DFT-r2SCAN predicts that Nb6FeGa2 in P-62m (remark: metallic, and in good metals electrons carry most of the heat) has a B/G of 2.11, a speed of longitudinal sound waves of 5.80 km/s, a sound velocity vT (shear mode) of 3.13 km/s, an average speed of sound of 3.49 km/s, a ΘD of 407 K and a minimum phonon thermal conductivity of 1.0 W/m-K.